{"compound": "InGa6P7", "space_group": "P1, #1", "system": "neutral P vacancy (site 3 of 4), 28-atom cell", "method": "PBEsol+D3", "remark": "doubtful: the moment doesn't fit the electron count, so bands are partly filled on this k-mesh", "calculated largest eigenvalue gap in the neighborhood of the Fermi level [eV]": 0.717, "calculated energy of the lowest unoccupied state relative to the highest occupied state [eV]": 0.000}
{"compound": "Nb2Te", "space_group": "P4/nmm, #129", "method": "HSE06+D3(BJ)", "remark": "doubtful: it includes the strain energy of another functional's geometry", "enthalpy of formation [eV/atom]": -0.36}
{"compound": "K2CdPbO4", "space_group": "P2/m, #10", "system": "neutral Pb vacancy, 32-atom cell", "method": "MS0", "total magnetic moment per cell [μ_B]": 4, "max. atomic spin moment m_s [μ_B]": 0.611}
{"compound": "CaGe4O9", "space_group": "C2, #5", "method": "r2SCAN", "remark": "doubtful", "harmonic mean of the directional hole effective masses [m0]": 4.924}
{"compound": "LaCuIn", "space_group": "P31m, #157", "system": "Zn-on-In substitution, 1 in 9", "method": "HSE06", "substitution energy [eV]": 0.67}
{"compound": "AlB2-type VB2", "space_group": "P6/mmm", "system": "Al substituting for V, 1 in 8", "method": "rMS-RPBEl", "remark": "doubtful: it includes the strain energy of another functional's geometry", "substitution energy [eV]": 2.49}
{"compound": "(10-10)-oriented LaScNi2Ga2 surface", "space_group": "P-3m1, #164", "system": "3.7 Å film", "method": "PBEsol", "γ_surf [J/m^2]": 1.73}
{"compound": "GdBi (gadolinium monobismuthide)", "space_group": "Fm-3m, #225", "system": "(001) surface, 12.6 Å film", "method": "HSE06", "max. atomic spin moment m_s [μ_B]": 6.910}
{"compound": "Mg3Sc3Pd2Au", "system": "(10-10)-cut slab, about 12 Å thick (on the ordered crystal's own axes), with Cd for the outermost Mg", "method": "HSE06", "calculated electronic band gap [eV]": 0.00}
{"compound": "(11-20)-oriented Mg3Y4Bi surface", "space_group": "R-3m, #166", "system": "8.0 Å film", "method": "PBEsol", "density of electronic states g(E) within roughly 0.2 eV on either side of the Fermi level [states/eV per atom]": 1.186}
{"compound": "Sc2BiSe", "space_group": "C2/m", "method": "r2SCAN+D3(BJ)+SOC", "density of electronic states g(E) within roughly 0.4 eV on either side of the Fermi level [states/eV per atom]": 0.500}
{"compound": "Ba2UMnO6", "space_group": "Fm-3m, #225", "system": "W-on-U substitution, 1 in 4", "method": "PBEsol", "lattice parameter a [Å]": 8.268, "average of the 6 shortest interatomic distances from the doping site [Å]": 1.923, "volumetric strain based on volume per atom [%]": -3.231}